Task: estimate the RPBE result for interstitial C at the coincidence interface of tetragonal WSi2(110) with N-terminated TiN(111) (one solute atom per 0.71 nm², matched at 4:9 surface cells, rotated by 0.2°, TiN strained by 1.2% and 0.4%) (remark: the same calculation in r2SCAN missed its lab check; an idealized interface, with no sites tried inside the TiN).
Answer: ΔW_sep per solute atom (Rice-Wang), solute on the TiN fracture surface, negative for embrittlement -0.08 eV

Task: estimate the RPBE result for Ru at the coincidence interface of Cu(001) with TiN(001) (one solute atom per 0.83 nm², matched at 13:9 surface cells, rotated by 33.7°, TiN strained by 1.5% and 1.5%) (remark: the same calculation in r2SCAN missed its lab check; an idealized interface, with no sites tried inside the TiN).
Answer: ΔW_sep per solute atom (Rice-Wang), solute on the TiN fracture surface, negative for embrittlement 2.60 eV

Q: What does r2SCAN give for the Mo_Cu substitutional defect at the (101) symmetric [010]-tilt grain boundary in θ-CuAl2 (areal solute density 1/0.92 nm⁻²) (remark: not checked against measurements; a lower structure of the clean boundary exists)?
A: The Rice-Wang strengthening energy per solute atom (positive = strengthening, negative = embrittling), solute in its most stable site on either fracture surface is 0.09 eV, the work of separation with solute minus that without, per area (solute at the most stable site of either fracture surface) is 0.02 J m⁻² and the solute segregation energy to the free surface of CuAl2, substitutional bulk reference, most favourable site on either fracture surface (negative favours segregation) is -0.17 eV.

Task: estimate the PBEsol result for Cl at the coincidence-site interface formed by Ru(0001) and 3C-SiC(111) with Si termination (Γ = 1/0.76 atoms/nm², 4:3 interface supercell, twisted by 30°, SiC lattice strained 1.4% and 1.4%) (remark: the same calculation in r2SCAN missed its lab check; an idealized interface, with no sites tried inside the SiC; includes a transfer of charge that parted faces wouldn't have).
Answer: ΔW_sep per solute atom (Rice-Wang), solute on the SiC fracture surface, negative for embrittlement -5.14 eV